Task: estimate the HSE result for Cs3RbBr4F4 [Amm2, #38].
Answer: formation energy per atom -1.9 eV atom⁻¹

Q: What does r²SCAN give for RuRh2Pt6 [C2/m, #12]?
A: The formation energy per atom is 0.0 eV atom⁻¹.